Computed values

Q: What does WC give for CdHgZn$_2$S$_3$Se [Cm, #8] (remark: doubtful: it includes the strain energy of another functional's geometry)?
A: The enthalpy of mixing ΔH$_{mix}$ from the Cm end members Hg$_2$Zn$_2$S$_3$Se and Cd$_2$Zn$_2$S$_3$Se is -1.272 meV/atom.